compound; case; functional; remark; Fermi level below the valence band edge (undoped host with as many holes in jellium) [eV]
1.56 at.% Be-substituted Si (Fd-3m, impurity density 7.7×10²⁰ cm⁻³); neutral dopants on a regular lattice, r2SCAN cell of the dopant-free crystal, SOC off; LAK on r2SCAN geometries; not checked against measurements; 0.390